{"formula": "VSn2Se6", "sg": "No. 148", "xc": "rVV10", "remark": "not the ground state; doubtful", "theoretical density [g cm⁻³]": 5.638, "mean nearest-neighbour (NN) spacing [angstrom]": 2.593, "a-axis lattice constant [angstrom]": 6.773, "unit-cell parameter c [angstrom]": 16.95, "mean V-site bond distance (CN = 6) [angstrom]": 2.531}
{"formula": "Ge6SiC", "sg": "Pm", "xc": "GGA-PBEsol", "DOS within ~0.4 eV of E_F [states/eV per atom]": 0.156}
{"formula": "Al3BN2P2", "sg": "No. 115", "case": "(001) biaxial strain, ε = +1.6%", "xc": "TPSS", "total energy per atom referenced to zero strain [meV/atom]": 4.291, "direction-averaged in-plane stress σ_ip (positive for tension) [GPa]": 3.290}
{"formula": "Au3AgZn2", "sg": "P4/mmm", "case": "on the lattice of Au3AgCu2", "xc": "r²SCAN", "frequency of the lowest Γ-point optical mode (negative values denote imaginary frequencies) [1/cm]": 47.74}